Computed values

[hybrid DFT (HSE06)] Mg2Cd3S4Te (R3m), (11-20)-oriented surface, film 8.3 angstroms in thickness: surface energy = 0.37 J/m²